{"formula": "orthorhombic Sr₂CdAu", "sg": "Amm2", "xc": "HSEsol", "calculated band gap [eV]": 0.0}
{"formula": "full-Heusler NbFe₂Al", "sg": "Fm-3m", "case": "biaxially strained by -2% in the (110) plane", "xc": "LC-ωPBE", "calculated band gap [eV]": 5.4}
{"formula": "rhombohedral Zr₂ZnC", "sg": "R-3m", "xc": "HSE06", "calculated band gap [eV]": 0.0}
{"formula": "Ti2Rh2Co3Ni", "sg": "Fmmm", "case": "+2.4% uniaxial strain along [001], other dimensions held", "xc": "r2SCAN+SOC", "calculated band gap [eV]": 0.0}
{"formula": "cubic ZrC", "case": "-2% axial strain in the [111] direction", "xc": "HSEsol", "calculated band gap [eV]": 0.0}
{"formula": "orthorhombic Cs₂HgI", "sg": "Cmcm", "xc": "HISS", "calculated band gap [eV]": 0.0}
{"formula": "trigonal MoVS₂Se₂", "sg": "P3m1", "xc": "HSE12s", "calculated band gap [eV]": 0.0}
{"formula": "monoclinic LaSc₂In₂N₅", "sg": "C2/m", "xc": "LDA", "calculated band gap [eV]": 1.3}